DFT results

Crystal & Case & Functional & Remark & Result \\
\hline
otherwise clean Si(001)-2×1 under +3.0% in-plane strain & reaction H* + H* → H2(g) (recombinative desorption) at neighbouring atoms of two dimers in one row (Si-H and Si-H), lateral cell area of 2.51 nm² & transition-state theory on RPBE//r2SCAN+rVV10 & r2SCAN+rVV10 missed its lab check on barriers; a bare dimer is flat rather than buckled in some state; on this stretched face a flat dimer may be lower & lg(k/s⁻¹) at 400 °C -0.8; lg(k/s⁻¹) at 600 °C 2.6; lg(k/s⁻¹) at 800 °C 4.7; lg(k/s⁻¹) at 1000 °C 6.2 \\
C2H6 on Ge(100)-(2×1) with each dimer atom capped by a single Cl & molecular adsorption, coverage 0.78 nm⁻² & ωB97M-V//r2SCAN+rVV10 & not checked against measurements & adsorption energy, defined as E(adsorbate/surface) − E(surface) − E(free adsorbate) -0.18 eV \\
gas-phase dissociation B(OiPr)⁺ → B + OiPr⁺ (rearranged) & - & ωB97M-V//ωB97X-D3(BJ) & not checked against measurements & D(0 K) 3.33 eV \\
loss of one H atom from adsorbed CH3CCHCCH2 to the Al/Ir-terminated IrAl(110) surface, leaving CH3CCHCCH* and H* & - & r2SCAN+rVV10//rev-vdW-DF2 & not checked against measurements & reaction energy at infinite separation of the adsorbed species -0.51 eV \\
MoOCl4/(2×2)-O/Ir(111) with a quarter monolayer of fcc-site O & coverage 0.98 per nm², reacted: split into MoOCl3 (on Ir and O) and Cl (on Ir), 1 Mo-Cl bond opened & vdW-DF2 & not checked against measurements; other products may be lower & reactive adsorption energy relative to the gas-phase molecule (negative = exothermic) -1.93 eV \\
a-InGaZnO4 & O atom (neighbours Ga at 1.83 Å (which has 4 O), Zn at 1.90 Å (4 O), In at 2.17 Å (5 O)), melt-quench model no. 4, without defects & LAK ΔSCF on r2SCAN geometries & not checked against measurements; a learned potential made the glass & XPS chemical shift ΔEb of the O 1s level relative to its mean in the defect-free film 0.23 eV \\
Ru(CH2CHCHCH2)(CO)3* + O* → Ru(CH2CHCHCH2)(CO)2* + CO2* on Ru(0001) & - & rev-vdW-DF2 & this method puts whole depositions too far uphill & reaction energy at infinite separation of the adsorbed species 1.53 eV \\
dissociative (e,2e) ionization of gas-phase Ga(SH)3 to SH⁺ and neutral Ga(SH)2 & - & ωB97M-V//ωB97X-D3(BJ) & not checked against measurements & thermochemical onset at 0 K 13.83 eV \\
gaseous C2HF & name: fluoroacetylene & B2GP-PLYP-D3(BJ)//ωB97X-D3(BJ) & the ion is at best metastable & EA_adiab -0.28 eV \\
In2O3 (Ia-3) at a substitutional Zr doping level of 1.9×10²¹/cm³ (6.25% of In positions) & uncharged dopants in a regular array, each next to 6 oxygen atoms, r2SCAN lattice as before doping, point symmetry 2 at the dopant, SOC ignored & LAK on r2SCAN geometries & not checked against measurements; another form is close in energy, and other methods may prefer it & doping-induced valence band edge shift (aligned at the host cores) -0.105 eV; band-unfolding weight of the VBM state 90 %; Zr character at the top of the valence band 0.2 %; host-core-aligned shift of the conduction band minimum (CBM) with doping 0.124 eV; Bloch character retained by the conduction band edge 95 %; atom-projected weight of Zr at the conduction band edge EC 1.1 % \\
amorphous InGaZnO_x (In/Ga/Zn molar ratio 1/1/2) & Zn atom (bonded to 4 O; 2.96 Å from the defect) at interstitial H (charge -1; as a hydroxyl; nearest metals Ga at 2.4 Å, In at 2.7 Å, In at 2.8 Å, Zn at 3.0 Å and In at 3.0 Å) & HSE06 on r2SCAN geometries & such values missed their lab check; a learned potential made the glass; it may ionize in a larger cell; metals trap two of the electrons, and in HSE06 such forms are almost never as stable as charge +1; includes a lasting rearrangement of the glass & ⁶⁷Zn quadrupolar coupling constant C_Q -30.0 MHz \\
aqueous cleavage of the Si-O bond of Si(OH)3-OAl(OH)3⁻ (a cluster model of a silicate of Al) by water & model with 3 extra explicit waters, reacting associatively in pure water & ωB97M-V/SMD//B3LYP-D4 & this method missed its lab check; includes the metal's uptake of water; the metal may hold too few waters; forms with a further bridge, which can be much lower, were left out & electronic energy ΔE of the prereaction complex referenced to the free reactants -66.7 kJ mol⁻¹; relative electronic energy of TS1 (Si–O formation and 2 H transfers, separated reactants taken as zero) 46.6 kJ mol⁻¹; electronic energy change on forming the intermediate adduct from the isolated reactants -10.8 kJ mol⁻¹; ΔE(TS2, Si–O cleavage) relative to separated reactants -4.3 kJ mol⁻¹; electronic energy ΔE of the product complex referenced to the free reactants -37.8 kJ mol⁻¹ \\
gas-phase ion-pair formation e⁻ + iPrOH → CH3CHOH⁺ + CH3⁻ + e⁻ & parent molecule: isopropanol & B2GP-PLYP-D3(BJ)//ωB97X-D3(BJ) & not checked against measurements & thermochemical onset at 0 K 10.28 eV \\
initially bare Si0.5Ge0.5(100), with buckled dimers (p(2×2)), after adsorbing 3.3 F per nm² & removal of one surface atom as SiF(g), A = 1.23 nm² per surface cell & rev-vdW-DF2//r2SCAN+rVV10 & not checked against measurements; an upper bound; one random arrangement of the alloy & removal energy at the easiest site found, with any ligands taken from the surface 4.16 eV \\
the gas-phase ion-pair formation e⁻ + TeCl(OiPr) → TeCl⁻ + OiPr⁺ (rearranged) + e⁻ & - & r2SCAN-D4//ωB97X-D3(BJ) & not checked against measurements & thermochemical onset at 0 K 5.61 eV \\
neutral Mg atom interacting with a neutral Ta atom in vacuum & lowest-energy electronic solution found, head-on encounter, energy as ECM & scalar-relativistic LDA & not checked against measurements; lacks spin-orbit coupling, which matters here & minimum internuclear distance at a collision energy of 1 eV 2.106 Å; minimum internuclear distance at a collision energy of 3 eV 1.915 Å; minimum internuclear distance at a collision energy of 10 eV 1.593 Å; minimum internuclear distance at a collision energy of 30 eV 1.303 Å; minimum internuclear distance at a collision energy of 100 eV 1.011 Å \\
reaction CN* → C* + N* on Si-terminated C49-TiSi2(021) (axes a < c < b) & - & RPBE//rev-vdW-DF2 & not checked against measurements & reaction energy at infinite separation of the adsorbed species -1.13 eV \\
clean Si(001)-2×1 at an in-plane strain of −1.5% & reaction C (second layer) + Si (top layer) → C (top layer) + Si (second layer) (direct exchange between the top two layers; the two bonded atoms swap places directly, with no adatom or vacancy to help), lateral cell area of 2.29 nm² & transition-state theory on HSE06-D3(BJ)//r2SCAN+rVV10 & not checked against measurements; a bare dimer is flat rather than buckled in some state & lg(k/s⁻¹) at 400 °C -5.0; lg(k/s⁻¹) at 600 °C -0.8; lg(k/s⁻¹) at 800 °C 1.8; lg(k/s⁻¹) at 1000 °C 3.6 \\
cleavage of the Si-H bond in Si(OH)F2-H by aqueous F⁻ & 3 additional explicit water molecules, 1 M etchant, associative mechanism & r2SCAN-D4/SMD//B3LYP-D4 & this method missed its lab check; the change with temperature is unreliable & per-bond log10 TST rate (rate in s⁻¹) for 1 M etchant at T = 80 °C 0.9 \\
clean α-Al2O3(0001) slab & O atom (in C3H9OSi; bonded to C and Si, and to Al of the surface) of reacted SiMe3(OMe) (split into C3H9OSi (on Al and O) and CH3 (on Al)), surface coverage 0.73 nm⁻² & PBEsol ΔSCF on r2SCAN+rVV10 geometries & not checked against measurements; other products may be lower & core-level O 1s binding-energy shift (relative to O bonded to C and Si in gaseous SiMe3(OMe)) 0.98 eV \\
gas-phase dissociative ionization e⁻ + Htfac → CF3C(OH)CHCO⁺ + CH3 + 2 e⁻ & parent molecule: trifluoroacetylacetone (enol) & B2GP-PLYP-D3(BJ)//ωB97X-D3(BJ) & this method's mean absolute error is over its lab check's limit & thermochemical onset at 0 K 10.62 eV \\
clean Pt(111) & surface Pt atom (bonded to 9 Pt, and to C of the adsorbate; 0.1 Å above the adsorbate-free surface's top heavy atom) beside the adsorbed product of the step RuCp2 → C10H9Ru* + H* (RuCp2 dissociates at a C-H bond of a ring), surface coverage 0.94 nm⁻² & PBEsol ΔSCF on r2SCAN+rVV10 geometries & its lab check passed, but had no case like this; the program warned about the relaxation's electronic state; the product may have lower forms & Pt 4f7/2 core-electron binding energy (CEBE) from EF on a scale anchored to one measured line 71.73 eV; Pt 4f7/2 binding energy shift relative to the substrate peak 0.67 eV \\
clean W(110) & reaction C4H11OSi* → CH3* + C3H8OSi* at a full inhibitor layer of methoxytrimethylsilane (bound by SiMe3(OMe) → SiC4H11O* + ½ H2; 2.7 per nm²), slab cell with a surface area of 1.48 nm² & optB88-vdW//r2SCAN+rVV10 & r2SCAN+rVV10 missed its lab check on layers' densities and losses; other bonds change too; some of the layer's molecules broke further as it was packed & activation barrier 1.11 eV \\
Si dangling bond back-bonded to three O atoms near the interface of SiO2 on Si0.75Ge0.25(110) strained to Si & 4.3 Å into the amorphous SiO2 from interface 2, total charge 0, reaction: Si• + NH3 → Si-NH2 + H & r2SCAN+rVV10 & one path at one site in one model; the bonds that change differ from those named; an end point may not be fully relaxed; not checked against measurements & ETS − E(DB⁰) − E(NH3, gas) -0.15 eV \\